DFT results

single Mg_Mo defect on a site 2.3 Å under the stepped (321) surface of Mo by BEEF-vdW on rescaled rev-vdW-DF2 geometries (remark: the same calculation in rev-vdW-DF2 missed its lab check on pure metals) => substitution energy (Mg taken from solid Mg, Mo returned to solid Mo) 0.86 eV, segregation energy (from the like site 4.0 Å deep, negative if this site is favored) 0.08 eV
As in place of one Pt atom 4.0 Å below the Si-terminated PtSi(011) surface, axes b < a < c by r2SCAN+rVV10 on rescaled rev-vdW-DF2 geometries (remark: the same calculation in rev-vdW-DF2 missed its lab check on pure metals) => substitution energy (As taken from gaseous AsH3 minus 3/2 H2, Pt returned to solid Pt) 2.87 eV
Sb in place of one Al atom 4.0 Å below the Al-terminated Al3Ta(110) surface by rev-vdW-DF2 (remark: this method missed its lab check on pure metals) => substitution energy (Sb taken from gaseous SbH3 minus 3/2 H2, Al returned to solid Al) 0.43 eV
S in place of one Nb atom 4.6 Å below the Nb(110) surface by r2SCAN+rVV10 on rescaled rev-vdW-DF2 geometries (remark: the same calculation in rev-vdW-DF2 missed its lab check on pure metals) => substitution energy (S taken from gaseous H2S minus H2, Nb returned to solid Nb) -0.63 eV
O substituting for one Si atom at a depth of 0.5 Å in Si/Ti-terminated C54-TiSi2(131), indexed with a < b < c, O off-site after relaxation by RPBE on rescaled rev-vdW-DF2 geometries (remark: the same calculation in rev-vdW-DF2 missed its lab check on pure metals) => substitution energy (O taken from gaseous H2O minus H2, Si returned to solid Si) 0.06 eV, segregation energy (from the like site 4.6 Å deep, negative if this site is favored) -2.07 eV
single H-for-Ni substitution 0.2 Å under the mixed Al–Ni termination of NiAl(110), H sits at the side of the vacancy, whose formation is included by rev-vdW-DF2 (remark: this method missed its lab check on pure metals) => substitution energy (H taken from gaseous ½ H2, Ni returned to ferromagnetic solid Ni) 0.66 eV, segregation energy (from the like site 4.2 Å deep, negative if this site is favored) -0.75 eV
In_Cu in CuAl2(001) (θ phase, Al-terminated, site depth 1.0 Å), In does not stay on-site when relaxed by BEEF-vdW on rescaled rev-vdW-DF2 geometries (remark: the same calculation in rev-vdW-DF2 missed its lab check on pure metals) => substitution energy (In taken from gaseous InH3 minus 3/2 H2, Cu returned to solid Cu) -1.25 eV, segregation energy (from the like site 3.5 Å deep, negative if this site is favored) -1.25 eV
single Si-for-Rh substitution in the uppermost atomic plane of Rh(111) by rev-vdW-DF2 (remark: this method missed its lab check on pure metals) => substitution energy (Si taken from solid Si, Rh returned to solid Rh) -1.80 eV, segregation energy (from the like site 4.3 Å deep, negative if this site is favored) -0.67 eV
single Ru-for-Cu substitution in the uppermost atomic plane of Cu(110) by BEEF-vdW on rescaled rev-vdW-DF2 geometries (remark: the same calculation in rev-vdW-DF2 missed its lab check on pure metals) => substitution energy (Ru taken from solid Ru, Cu returned to solid Cu) 1.92 eV, segregation energy (from the like site 3.7 Å deep, negative if this site is favored) 1.06 eV
substitutional W at the Ni site 0.3 Å below the Ni/Si-terminated NiSi(111) surface, tungsten atom shifts off its nominal site on relaxing, crystal axes b < a < c by r2SCAN+rVV10 on rescaled rev-vdW-DF2 geometries (remark: the same calculation in rev-vdW-DF2 missed its lab check on pure metals) => substitution energy (W taken from solid W, Ni returned to ferromagnetic solid Ni) 1.93 eV, segregation energy (from the like site 4.0 Å deep, negative if this site is favored) -0.10 eV
one Pt atom filling a single Nb vacancy 3.3 Å beneath the Si-terminated (10-12) facet of NbSi2 by RPBE on rescaled rev-vdW-DF2 geometries (remark: the same calculation in rev-vdW-DF2 missed its lab check on pure metals) => substitution energy (Pt taken from solid Pt, Nb returned to solid Nb) 1.06 eV, segregation energy (from the like site 4.1 Å deep, negative if this site is favored) -0.38 eV
Pt in place of one Si atom 2.7 Å below the Si-terminated hexagonal MoSi2(10-11) surface by r2SCAN+rVV10 on rescaled rev-vdW-DF2 geometries (remark: the same calculation in rev-vdW-DF2 missed its lab check on pure metals) => substitution energy (Pt taken from solid Pt, Si returned to solid Si) 0.99 eV, segregation energy (from the like site 4.5 Å deep, negative if this site is favored) -0.44 eV